DFT results

Calculations on C₈H₅IN₂O₆ in P1̄ with v2-sregTM yield a theoretical VBM–CBM gap of 2.24 eV.
With HSE06, we obtain for C₂₄H₁₀F₂₄N₁₀Rh₂ in P1̄ a theoretical VBM–CBM gap of 4.26 eV.
With GLLB-SC, we obtain for Sn₃Mg₄GeAs₈ in P1 (uniaxially strained by +2% along [001]) a theoretical VBM–CBM gap of 1.43 eV.
Calculations on RuLiO₃ in R3̄m with PBEsol+DMFT yield a theoretical VBM–CBM gap of 0.00 eV.
With HISS, we obtain for NbS₂ in R3̄m (uniaxially strained by -2% along [112̄0]) a theoretical VBM–CBM gap of 0.00 eV. As measured, unstrained NbS2 (2H, P63/mmc) has a band gap of 0 eV (a metal, no gap).
Calculations on ZnHg₃S₂Te₂ in P3m1 with PBEsol yield a theoretical VBM–CBM gap of 0.00 eV.
Calculations on AlGa5N5As in P3m1 with r2SCAN yield a theoretical VBM–CBM gap of 0.00 eV.
With HISS, we obtain for CuNiSr₂P₂ in P6̄m2 a theoretical VBM–CBM gap of 0.00 eV.
Calculations on NaCs₂SbF₆ in Fm3̄m with HSE06 yield a theoretical VBM–CBM gap of 5.49 eV.
With HSE06, we obtain for Cu₂PbSrAs₂ in P3̄m1 a theoretical VBM–CBM gap of 0.00 eV.
Calculations on Ni₃Co₆NbTi₂ in R3m with HSE06 yield a theoretical VBM–CBM gap of 0.00 eV.
With r2SCAN+D3(BJ), we obtain for NbSn2PtS8 in P2/m a theoretical VBM–CBM gap of 0.00 eV.
With optB88-vdW, we obtain for AlIn₂N₂Sb in P3̄m1 a theoretical VBM–CBM gap of 0.00 eV.
With r2SCAN, we obtain for Pt4ZnO8 in R-3m a theoretical VBM–CBM gap of 0.00 eV.
Calculations on SnAuPd in F4̄3m (in the unit cell of AgAuSn) with AM05 yield a theoretical VBM–CBM gap of 0.00 eV.
Calculations on Cd4Te3Se in P-43m (+0.8% biaxial strain in the (001) plane) with B3LYP yield a theoretical VBM–CBM gap of 1.61 eV.